compound; system; functional; result
P substituting for Al at the Σ5 (310)[001] symmetric tilt grain boundary in CsCl-type RhAl; most stable site, one solute atom per 0.84 nm²; r²SCAN; "distance from the P solute to the nearest Rh atom 2.26 Å; distance from the P solute to the nearest Al atom 2.55 Å; P solute charge from Bader analysis -0.19 e; P solute Voronoi volume 13.4 Å3"
Rh (fcc) sigma-9 (221)[1-10] symmetric tilt boundary containing P; most stable site, one solute atom per 0.87 nm²; r²SCAN; "distance from the P solute to the nearest Rh atom 2.19 Å; P solute charge from Bader analysis 0.19 e; P solute Voronoi volume 11.1 Å3"